{"compound": "Fe2Pt2Ni3(100)", "space_group": "C2/m", "system": "8.1 Å film", "method": "BEEF-vdW", "E_vac − EF [eV]": 4.7}
{"compound": "Ni6AgS8", "space_group": "R-3", "system": "S_i^{×} center, 30-atom cell", "method": "SOGGA", "D(E) averaged from about 0.4 eV below to about 0.4 eV above EF [states/eV per atom]": 0.574}
{"compound": "KNaEuNbO5", "space_group": "P4/nmm", "system": "Ru_Nb center, 1 in 4", "method": "PBEsol", "substitution energy [eV]": 6.8}
{"compound": "GdPt2Ge2", "space_group": "P4/nmm", "system": "V_Pt^{×} center (4-fold site), 30-atom cell, from the pure elements", "method": "r2SCAN", "remark": "doubtful: it includes the strain energy of another functional's geometry", "defect formation enthalpy ΔHf [eV]": 1.3}
{"compound": "In2Al2NP3(11-20)", "space_group": "P3m1", "system": "7.7 Å film", "method": "r2SCAN", "surface energy γ [J m-2]": 0.7}
{"compound": "TiRhAs(110)", "space_group": "F-43m", "system": "10.3 Å film", "method": "HSE06", "VBM depth below vacuum [eV]": 4.3}
{"compound": "Ru4Pt3", "space_group": "I4/mmm", "method": "PBEsol", "D(E) averaged from about 0.4 eV below to about 0.4 eV above EF [states/eV per atom]": 0.904}
{"compound": "Ti4VGa3(101)", "space_group": "I4/mcm", "system": "11.0 Å film", "method": "r2SCAN", "remark": "doubtful", "surface energy γ [J m-2]": 2.0}